Computed values

formula, space group, expt., functional, remark, result
LaAuSb₂, P4/nmm, -, vdW-DF3-opt2, -, single-crystal elastic constant C11 114 GPa; single-crystal elastic constant C12 50.5 GPa; single-crystal elastic constant C13 56.0 GPa; single-crystal elastic constant C33 87.1 GPa; single-crystal elastic constant C66 43.8 GPa
Rb, Im-3m, "C11 = 2.96 GPa (bcc), C12 = 2.5 GPa (cubic, single crystal, 170 K), C44 = 1.71 GPa (cubic, single crystal, 170 K)", rev-vdW-DF2, from a calculation that gave no moduli, single-crystal elastic constant C11 3.4 GPa; single-crystal elastic constant C12 2.9 GPa; single-crystal elastic constant C13 2.9 GPa; single-crystal elastic constant C33 3.4 GPa; single-crystal elastic constant C44 2.1 GPa; single-crystal elastic constant C66 2.1 GPa